Computed values

α-sodium disulfide, (10-10) surface plane, 17.7 Å thick layer / PET-OMAD-S+D3(BJ) (machine-learned potential) / surface energy: 0.74 J/m2
rock-salt tin telluride, (110) surface plane, 4.5 Å thick layer / MACE-MPA-0 (machine-learned potential) / surface energy: 0.13 J/m2
TaNbCN in #8, (010) surface plane, 9.0 Å thick layer / DFT-LDA (remark: doubtful: it includes the strain energy of another functional's geometry) / surface energy: 3.13 J/m2
WAs in #109, (110) surface plane, 3.5 Å thick layer / AM05 (remark: doubtful: it includes the strain energy of another functional's geometry) / surface energy: 1.57 J/m2
Mg5In in #189, (10-10) surface plane, 4.8 Å thick layer / GGA-PBE / surface energy: 0.73 J/m2
rock-salt zirconium nitride in #225, (110) surface plane, 6.5 Å thick layer / GGA-PBE / surface energy: 2.62 J/m2
Nb2Cr2CN in #99, (110) surface plane, 6.4 Å thick layer / r2SCAN meta-GGA / surface energy: 2.04 J/m2
WCrSi4 in C2/m, (100) surface, 7.7 Å film / rev-vdW-DF2 (remark: doubtful: it includes the strain energy of another functional's geometry) / surface energy: 2.55 J/m2
MoRh in #187, (11-20) surface plane, 4.1 Å thick layer / GGA-PBE (remark: doubtful: it includes the strain energy of another functional's geometry) / surface energy: 2.61 J/m2
Cd2ZnSTe2 in #8, (010) surface plane, 4.4 Å thick layer / DFT-LDA (remark: doubtful: it includes the strain energy of another functional's geometry) / surface energy: 0.33 J/m2
TiPtSi2 in #31, (100) surface plane, 3.5 Å thick layer / GGA-PBEsol / surface energy: 1.67 J/m2
Cs2SnI6 in Fm-3m, (111) surface, 6.7 Å film / PBEsol+D3 (remark: doubtful: it includes the strain energy of another functional's geometry) / surface energy: 0.18 J/m2
AgIn2 in P-3m1, (10-11) surface, 5.4 Å film / GGA-PBE / surface energy: 0.50 J/m2
HfTiN2 in Pmmn, (010) surface, 8.8 Å film / PW91 (remark: doubtful: it includes the strain energy of another functional's geometry) / surface energy: 1.35 J/m2
ordered GaP0.25As0.25Sb0.5 in #8, (010) surface plane, 4.1 Å thick layer / GGA-PBEsol / surface energy: 0.50 J/m2
MoAl12 in #204, (001) surface plane, 7.5 Å thick layer / GGA-PBE (remark: doubtful: it includes the strain energy of another functional's geometry) / surface energy: 1.12 J/m2